Simulation summary

optPBE-vdW gives hexagonal ordered GaTe0.5Se0.5 (P-6m2) a formation energy of -0.45 eV atom⁻¹.